First-principles data

r²SCAN run on CdGa4P4Te (R3m) finished: formation energy per atom = -0.43 eV/atom
r2SCAN-L run on InSbSe3 (P21/m) finished: mean atomic volume = 27.8 Å³/atom